Computed values

Task: estimate the GGA-PBEsol result for a sheet of Bi2Te2Se (+1.5% biaxial strain in its plane).
Answer: hole effective mass (harmonic mean over directions) 0.568 m_e

Task: estimate the DFT-LDA result for demicheleite-(Br) (BiSBr) (Pnma) (remark: doubtful).
Answer: hole effective mass (harmonic mean over directions) 0.894 m_e

Q: What does GGA-PBE give for SnSi6C7 (No. 160) (+2% biaxial (11-20) strain at constant perpendicular cell length)?
A: The hole effective mass (harmonic mean over directions) is 0.594 m_e, the E(ε) − E(0) is 13.68 meV/atom and the mean in-plane stress σ∥ (positive = tensile) is 9.408 GPa.

Q: What does mBJ give for andalusite (Al2SiO5) (remark: doubtful)?
A: The hole effective mass (harmonic mean over directions) is 3.760 m_e.

Task: estimate the GGA-PBEsol result for GeHf2N4 (P21/m) (remark: doubtful).
Answer: hole effective mass (harmonic mean over directions) 1.283 m_e

Task: estimate the GGA-PBE result for Ba2HfZrO6 (No. 123) (remark: doubtful).
Answer: hole effective mass (harmonic mean over directions) 1.181 m_e

Q: What does r²SCAN give for HgZn3Te4 (P3m1)?
A: The hole effective mass (harmonic mean over directions) is 0.224 m_e.

Q: What does WC give for a sheet of PbGeO2?
A: The hole effective mass (harmonic mean over directions) is 1.778 m_e.